{"compound": "PbZnCu2Te4", "space_group": "Aem2", "system": "keeping the Cu2ZnGeTe4 lattice", "method": "r2SCAN", "nearest-neighbor distance averaged over all atoms [Å]": 2.557, "⟨d⟩ from the Pb site to its 4 NNs [Å]": 2.915}
{"compound": "IrRuO4", "space_group": "Pmn21", "system": "+2.4% equibiaxial strain in (001), other strain components zero", "method": "r2SCAN", "nearest-neighbor distance averaged over all atoms [Å]": 1.976, "smallest first-neighbour distance of oxygen [Å]": 1.952, "first-shell O bond distance (max.) [Å]": 2.032}
{"compound": "Mn7Fe2O6", "space_group": "C2/m", "system": "on the lattice of Mn7Ga2O6", "method": "r2SCAN", "nearest-neighbor distance averaged over all atoms [Å]": 2.037, "⟨d⟩ from the Fe site to its 10 NNs [Å]": 2.754}
{"compound": "Hg2ZnMgTe4", "space_group": "I-42m", "system": "+3% equibiaxial strain in (001), other strain components zero", "method": "HSE06", "nearest-neighbor distance averaged over all atoms [Å]": 2.785, "smallest first-neighbour distance of zinc [Å]": 2.727, "first-shell Zn bond distance (max.) [Å]": 2.727}
{"compound": "Zn2PbMg3S6", "space_group": "P1", "system": "keeping the Mg3HgZn2S6 lattice", "method": "PBEsol", "nearest-neighbor distance averaged over all atoms [Å]": 2.386, "⟨d⟩ from the Pb site to its 4 NNs [Å]": 2.768}
{"compound": "CoTa2", "space_group": "I4/mcm", "system": "+2% equibiaxial strain in (110), other strain components zero", "method": "r2SCAN", "nearest-neighbor distance averaged over all atoms [Å]": 2.597, "smallest first-neighbour distance of cobalt [Å]": 2.533, "first-shell Co bond distance (max.) [Å]": 2.643}
{"compound": "Cu2NbTi3", "space_group": "P4/mmm", "system": "+2.4% equibiaxial strain in (100), other strain components zero", "method": "PBEsol", "nearest-neighbor distance averaged over all atoms [Å]": 2.716, "smallest first-neighbour distance of titanium [Å]": 2.680, "first-shell Ti bond distance (max.) [Å]": 3.235}
{"compound": "SnPt2Si", "space_group": "P21/m", "system": "keeping the Pt2GaSi lattice", "method": "PBEsol", "nearest-neighbor distance averaged over all atoms [Å]": 2.435, "⟨d⟩ from the Sn site to its 8 NNs [Å]": 2.711}
{"compound": "C", "space_group": "R-3m", "system": "+1% strain along the [0001] axis, no transverse cell relaxation", "method": "r²SCAN+rVV10", "nearest-neighbor distance averaged over all atoms [Å]": 1.418, "smallest first-neighbour distance of carbon [Å]": 1.418, "first-shell C bond distance (max.) [Å]": 1.418}
{"compound": "BiNb2N6", "space_group": "C2/m", "system": "keeping the Nb2BiO6 lattice", "method": "r2SCAN", "nearest-neighbor distance averaged over all atoms [Å]": 2.033, "mean radius of the first coordination shell around the nitrogen site [Å]": 2.056}
{"compound": "Sn7SSe4Te2", "space_group": "R-3m", "system": "on the lattice of Pb7SSe4Te2", "method": "r2SCAN", "nearest-neighbor distance averaged over all atoms [Å]": 3.100, "⟨d⟩ from the Sn site to its 6 NNs [Å]": 3.126}
{"compound": "Fe5Cu2Ni", "space_group": "R-3m", "system": "on the lattice of Ru5Cu2Ni", "method": "PBEsol", "nearest-neighbor distance averaged over all atoms [Å]": 2.528, "mean radius of the first coordination shell around the iron site [Å]": 2.665}
{"compound": "TlAgNaPO4", "space_group": "I-4", "system": "keeping the KNaTlPO4 lattice", "method": "HSE06", "nearest-neighbor distance averaged over all atoms [Å]": 1.965, "⟨d⟩ from the Ag site to its 4 NNs [Å]": 2.463}
{"compound": "SnCdSTe", "space_group": "R3m", "system": "keeping the PbSnSTe lattice", "method": "r2SCAN", "nearest-neighbor distance averaged over all atoms [Å]": 2.856, "⟨d⟩ from the Cd site to its 6 NNs [Å]": 3.104}
{"compound": "Ru5Ge", "space_group": "Cmmm", "system": "sheared by +4.5% between the [001] and [100] axes", "method": "r2SCAN", "nearest-neighbor distance averaged over all atoms [Å]": 2.591, "smallest first-neighbour distance of germanium [Å]": 2.614, "first-shell Ge bond distance (max.) [Å]": 2.781}
{"compound": "GaIn4AsSb4", "space_group": "R3m", "system": "+1.5% uniaxial strain along [0001], other dimensions held", "method": "r2SCAN", "nearest-neighbor distance averaged over all atoms [Å]": 2.760, "smallest first-neighbour distance of indium [Å]": 2.670, "first-shell In bond distance (max.) [Å]": 2.855}
{"compound": "PtRu", "space_group": "P4/mmm", "system": "sheared by +1.12% between the [001] and [100] axes", "method": "r2SCAN", "nearest-neighbor distance averaged over all atoms [Å]": 2.714, "smallest first-neighbour distance of platinum [Å]": 2.714, "first-shell Pt bond distance (max.) [Å]": 2.750}
{"compound": "Cu8W", "space_group": "I4/mmm", "method": "r2SCAN", "nearest-neighbor distance averaged over all atoms [Å]": 2.469, "a-axis lattice constant [Å]": 9.062, "c lattice constant [Å]": 2.650, "⟨d⟩ from the Cu site to its 12 NNs [Å]": 2.609}
{"compound": "Ni4Co", "space_group": "R-3m", "system": "+2.4% strain along the [0001] axis, no transverse cell relaxation", "method": "PBEsol", "nearest-neighbor distance averaged over all atoms [Å]": 2.446, "smallest first-neighbour distance of cobalt [Å]": 2.446, "first-shell Co bond distance (max.) [Å]": 2.475}
{"compound": "Hf4ZrSe10", "system": "sheet, +3% biaxial strain in its plane", "method": "r2SCAN", "nearest-neighbor distance averaged over all atoms [Å]": 2.701, "height difference Δz between the highest and lowest atoms [Å]": 3.010, "smallest first-neighbour distance of zirconium [Å]": 2.723, "first-shell Zr bond distance (max.) [Å]": 2.723}
{"compound": "Be4NaP3", "space_group": "R-3m", "system": "keeping the NaBe4As3 lattice", "method": "r2SCAN", "nearest-neighbor distance averaged over all atoms [Å]": 2.287, "mean radius of the first coordination shell around the phosphorus site [Å]": 2.309}
{"compound": "kotulskite (PdTe)", "system": "sheared by +3.38% between the [0001] and [1-100] axes", "method": "r2SCAN", "nearest-neighbor distance averaged over all atoms [Å]": 2.775, "smallest first-neighbour distance of palladium [Å]": 2.771, "first-shell Pd bond distance (max.) [Å]": 2.871}
{"compound": "wurtzite GaAs", "system": "sheared by +5.4% between the [0001] and [1-100] axes", "method": "HSE06", "nearest-neighbor distance averaged over all atoms [Å]": 2.443, "smallest first-neighbour distance of arsenic [Å]": 2.440, "first-shell As bond distance (max.) [Å]": 2.474}
{"compound": "Hg4MgS2Se3", "space_group": "R3m", "system": "keeping the MgCd4S2Se3 lattice", "method": "r2SCAN", "nearest-neighbor distance averaged over all atoms [Å]": 2.572, "⟨d⟩ from the Hg site to its 4 NNs [Å]": 2.618}